Computed values

Q: What does transition-state theory on HSE06-D3(BJ)//r2SCAN+rVV10 give for the reaction O-H* + Hf(NMe2)4 → O-Hf(NMe2)3* + HNMe2 (Hf(NMe2)4 = tetrakis(dimethylamido)hafnium) at a full inhibitor layer of phenylphosphonic acid (bound by PhPO3H2 + OH* → PC6H5O3* + H* + H2O; 3.3 per nm²) on a-HfO<sub>2</sub> with an OH site density of 6.7 sites/nm² (1.19 nm² cell, gas at 10 Pa) (remark: not checked against measurements; a lower path may exist; one patch of a glass that a learned potential made; with estimated vibrations)?
A: The log10 of the rate constant of the reaction from the adsorbed state in s⁻¹ (250 °C) is -16.4.